1. Sc4O3Se2S (C2, #5): DFT (LDA) (remark: doubtful: it includes the strain energy of another functional's geometry) enthalpy of mixing ΔH_mix from the R32 end members Sc4O3S3 and Sc4O3Se3 0.716 meV per atom